Calculated properties

When Zn3C (R-3m, #166) is calculated with PBEsol, the lowest zone-center optical phonon frequency (negative if imaginary) is 67.16 cm⁻¹. When GaTlLi2Te4 (I-4, #82) (uniaxially strained by -1% along [001]) is calculated with PBEsol (remark: doubtful), the εs is 12.7. When Rb2ZnGeTe4 (I-42m) is calculated with PBEsol, the average electron effective mass is 0.31 m0. We ran TASK on AgAlSiO4 (I-4) (remark: doubtful) and found that its hole effective mass mh* harmonically averaged over directions is 5.313 m0. When SnNa2Cl4F2 (C2/m, #12) is calculated with r2SCAN, the average F nearest-neighbor distance is 2.017 Å and the average Cl nearest-neighbor distance is 2.426 Å. We ran PBEsol on Pd2PtZr (P4/mmm, #123) and found that its E_form is -0.93 eV/atom. We ran HSE06 on Cu2BaO2 (I41/amd, #141) (at 6 GPa) and found that its computed minimum direct energy gap is 2.748 eV. We ran HSE06 on Al3P2As (I-4m2, #119) (+1% (001) biaxial strain) and found that its computed band gap Eg is 2.12 eV.